First-principles data

Q: What does r2SCAN+rVV10 give for the (0 0 1) C6ON4 surface (space group P21/c)?
A: The surface energy is 0.12 J/m2.

Q: What does r2SCAN give for the (100) surface of Hf15ReO32 (space group Cm)?
A: The surface energy is 1.26 J/m2.